r²SCAN ΔSCF on r²SCAN+rVV10 geometries predicts that a surface Ir atom (bonded to 9 Ir, and to 2 C of the adsorbate; 0.3 Å above the adsorbate-free surface's top heavy atom; one of 2 alike) beside the adsorbed product of the step C5H5* → C5H4* + H* (earlier: Cp is adsorbed alone) on bare (111)-oriented iridium surface (θ = 0.98 nm⁻²) (remark: its lab check passed, but had no case like this; the product may have lower forms) has an Ir 4f7/2 binding energy (referenced to the Fermi level, calibrated to one measured line) of 60.43 eV, an Ir 4f7/2 core-level shift with respect to the substrate line of -0.37 eV, an initial-state contribution to the Ir 4f7/2 core-level shift relative to the substrate peak of -0.49 eV and a core-hole screening contribution to the Ir 4f7/2 BE shift relative to the substrate signal of 0.12 eV.